AgInSiS4 [I-4] was studied in HSE, where its calculated band gap equals 2.9 eV.
Within the study of doping limits (r2SCAN+rVV10, against HSE06's band edges), As₂P₉ [C2/c] is found to have a p-type doping limit above the valence-band top of -0.04 eV and a n-type doping limit below the conduction-band bottom of -0.17 eV.
Hf₅O₂N₅ [C2/m] was studied in r²SCAN, where its formation energy equals -2.3 eV per atom.
Within r²SCAN, Zr₂RuPd₂Pb₂ [I4/mmm] is found to have a formation energy of -0.5 eV per atom.
MgAl₂SiN₄ [I4̄2m] was studied in r²SCAN, where its density equals 3.21 g/cm³, its energy above competing phases equals 43 meV/atom and its cohesive energy equals 5.55 eV/atom.
Within r²SCAN, Sc4Ti9C11 [R-3m] is found to have a density of 4.35 g/cm³, an energy above competing phases of 27 meV/atom, a cohesive energy of 6.77 eV/atom and a states at Fermi level of 0.25 per eV per atom.
The (01-11) surface of MoB4 [P-3m1] was studied in r2SCAN+rVV10, where its work function equals 5.4 eV.
Within r2SCAN+rVV10, Nd₄PoTe₅ [Pmc2₁] is found to have a volume of 33 Å³ per atom.
Within r²SCAN, a (112)-oriented Mg₂₇Cd₈SnTe₃₆ surface [P4̄m2] is found to have a surface energy of 0.5 J/m².
Within r²SCAN, a (0001)-oriented Cs₃Sc₈Th₃Se₁₆ surface [R3̄m] is found to have a surface energy of 0.3 J/m².
Within r²SCAN, SrNdAlGeO₆ [R3] is found to have a volume of 11 Å³ per atom.
Within r²SCAN, Ga12BiAs11 [P3m1] is found to have a net magnetic moment of 0.0 μB per atom.